Computed values

At the r2SCAN+rVV10 level, K2TiBr6 (P21/c) shows an energy to give off solid Br of 1.35 eV per atom and a mass that the first step gives off as Br of 13.2 %.
According to r2SCAN+rVV10, Br6In2Ti (P4/mnc) (remark: the crystal is unstable) has an energy to give off solid Br of 1.04 eV per atom.